{"compound": "CaZn4Si3", "space_group": "P4/mmm", "system": "neutral Ca vacancy, 32-atom cell", "method": "HSE03", "density of states N(E) averaged over approximately E_F ± 0.4 eV [states/eV per atom]": 0.192}
{"compound": "BaMnAs2O8", "space_group": "C2/m", "system": "neutral H interstitial, 36-atom cell, from the pure elements", "method": "r2SCAN", "remark": "not the ground state", "E_form [eV]": -0.36}
{"compound": "rhombohedral Ca4PdAu2Ag", "space_group": "No. 166", "system": "neutral missing Au atom, simulation box of 32 atoms", "method": "v2-sregTM", "density of states N(E) averaged over approximately E_F ± 0.4 eV [states/eV per atom]": 0.564}
{"compound": "L12 MnPt3", "space_group": "Pm-3m", "system": "(311) surface, 5.8 Å film", "method": "LDA", "density of states N(E) averaged over approximately E_F ± 0.2 eV [states/eV per atom]": 1.085, "spin polarization near the Fermi level [%]": 17.05, "largest on-site spin moment [Bohr magnetons]": 4.000}
{"compound": "rhombohedral MgNi4O8", "space_group": "No. 166", "system": "N atom occupying an O lattice site (3-fold site), 1 out of 16", "method": "PBEsol", "remark": "not the ground state", "calculated ε(lowest unoccupied) − ε(highest occupied) [eV]": 0.000}
{"compound": "orthorhombic CaBi2O4 (010)", "space_group": "No. 43", "system": "film 8.9 angstroms in thickness", "method": "LDA", "conduction band minimum below the vacuum level [eV]": 3.18}
{"compound": "tetragonal BaMg2AgGa", "space_group": "No. 107", "method": "r2SCAN", "density of states N(E) averaged over approximately E_F ± 0.4 eV [states/eV per atom]": 0.613}
{"compound": "K2LiInAs2", "space_group": "Cmce", "system": "(110) surface, 9.9 Å film", "method": "TM", "VBM depth below vacuum [eV]": 3.53}
{"compound": "Ti4CP2N", "space_group": "P-3m1", "system": "(11-20) surface, 6.3 Å film", "method": "HSE06", "remark": "doubtful: it includes the strain energy of another functional's geometry", "surface energy γ [J/m²]": 2.28}
{"compound": "hexagonal Mg7Sb", "space_group": "No. 187", "system": "neutral missing Mg atom (site 1 of 3), simulation box of 48 atoms", "method": "PBEsol", "remark": "doubtful", "density of states N(E) averaged over approximately E_F ± 0.4 eV [states/eV per atom]": 0.436}
{"compound": "monoclinic TaSn3Te6Se2", "space_group": "No. 6", "method": "rev-vdW-DF2", "extinction coefficient k at 589 nm": 2.311, "n at 193 nm": 1.139, "extinction coefficient k at 193 nm": 1.933}
{"compound": "monoclinic YO2 (010)", "space_group": "No. 12", "system": "film 7.4 angstroms in thickness", "method": "r2SCAN", "calculated bandgap [eV]": 3.30}
{"compound": "Ta4NbC5", "space_group": "I4/m", "system": "(001) surface, 8.9 Å film", "method": "HSE06", "remark": "doubtful", "density of states N(E) averaged over approximately E_F ± 0.2 eV [states/eV per atom]": 0.206}
{"compound": "orthorhombic Pd3Ag", "space_group": "No. 65", "system": "neutral missing Ag atom, simulation box of 32 atoms", "method": "PBEsol", "density of states N(E) averaged over approximately E_F ± 0.4 eV [states/eV per atom]": 1.157}
{"compound": "RbLiZnTeS", "space_group": "C2221", "method": "HSE06", "calculated density [g/cc]": 3.951, "average distance from each atom to its closest neighbor [angstrom]": 2.713, "cell parameter a [angstrom]": 6.063, "b [angstrom]": 14.74, "length of lattice vector c [angstrom]": 5.971, "average distance between Te and its 4 nearest neighbours [angstrom]": 2.736}
{"compound": "MgIr2Zn6", "system": "film with its surfaces parallel to the (11-20) planes, t_film ≈ 7 Å, surface ∥ parent {10-10}_hex, Cd replacing the outermost Zn", "method": "r2SCAN", "density of states N(E) averaged over approximately E_F ± 0.2 eV [states/eV per atom]": 0.406}
{"compound": "rhombohedral BiSbIn2O6", "space_group": "No. 146", "method": "LDA", "m_h* (harmonic average over directions) [m₀]": 2.479}
{"compound": "TaNbN", "space_group": "P21/m", "system": "(001) surface, 10.8 Å film", "method": "HSE06", "calculated bandgap [eV]": 0.00}
{"compound": "CoAl5", "space_group": "P-3m1", "method": "EAM (force field)", "arithmetic mean of the Voigt and Reuss shear moduli [GPa]": 32.99, "E_VRH [GPa]": 86.45, "C11 [GPa]": 149.8, "C12 [GPa]": 68.21, "C13 [GPa]": 51.69, "C33 [GPa]": 81.88}
{"compound": "monoclinic ZrO2", "space_group": "P21/c", "system": "Sb substituting for Zr, 1 in 16", "method": "LDA", "net spin magnetic moment per cell [Bohr magnetons]": 0.998, "largest on-site spin moment [Bohr magnetons]": 0.267}
{"compound": "monoclinic Ga4NP2As (010)", "space_group": "No. 8", "system": "film 9.3 angstroms in thickness", "method": "HSE06", "calculated bandgap [eV]": 1.85}
{"compound": "hexagonal Nb2CuZn3", "space_group": "No. 194", "system": "neutral missing Nb atom, simulation box of 36 atoms", "method": "optB88-vdW", "density of states N(E) averaged over approximately E_F ± 0.4 eV [states/eV per atom]": 0.716}
{"compound": "orthorhombic Rb2CuAgHfTe4", "space_group": "No. 21", "method": "HSE06", "calculated bandgap [eV]": 2.14}
{"compound": "BaAg4As2", "space_group": "P42/mnm", "system": "Si substituting for As, 1 in 8", "method": "HSE06", "substitution energy [eV]": 1.31}